V_O + H near the interface of a-SiO$_{2}$ on a-InGaZnO$_{4}$ (0.8 Å into the amorphous InGaZnO4 from interface 1) was studied in HSE06 (remark: one site in one model; the passivant doesn't stay bonded at the defect), where its net spin moment of the cell at charge +3 equals 0.00 Bohr magnetons, its shortest bond length of the H atom, to O, charge state +3 equals 0.972 angstrom and its IAO partial charge on H (charge state +3) equals 0.41 e.